- PuTeBr (space group Cmcm): r2SCAN+rVV10 magnetic moment 0.00 μB per atom
- Hf4CuC2 (space group Cmcm): r²SCAN colour CIELAB (L*) 70, colour CIELAB (a*) 3, colour CIELAB (b*) 4, colour CIELAB (C*) 5
- PdGeSbO6 (space group C2/c): r²SCAN gap slope with pressure -13.6 meV/GPa, theoretical gap slope with log volume 2.28 eV, theoretical least direct gap slope with log volume 2.67 eV, log moment slope with log volume -0.01, hydrostatic bulk modulus 167 GPa
- Rb2NbO3F (space group I4mm): r2SCAN shifted to the HSE06 gap refractive index at long wavelengths 1.87, electronic permittivity 3.50, refractive index at 589 nm 1.92, birefringence at long wavelengths 0.092, birefringence at 589 nm 0.121, Abbe number 23
- xanthiosite (Ni3(AsO4)2) (space group P21/c): r2SCAN+U hole mass (at 7° from a) 4.8 m_e, hole mass (at 7° from the normal to the ab plane) 10 m_e
- CsCu(BF4)2 (space group R-3): r2SCAN shifted to the HSE06 gap onset of direct absorption at 1 per μm 6.80 eV, theoretical onset above band gap 2.50 eV, onset of direct absorption at 10 per μm 10.56 eV, direct absorption at 589 nm 0.00 per μm, efficiency of an ideal solar cell 0.5 μm thick by direct absorption 0.0 %
- NaGdHgF6 (space group P3): r²SCAN electron effective mass 0.67 electron masses
- KTl2NpBr6 (space group P21/c): r2SCAN+U other spins edge below the valence band top 1.03 eV, other spins edge above the conduction band bottom 0.41 eV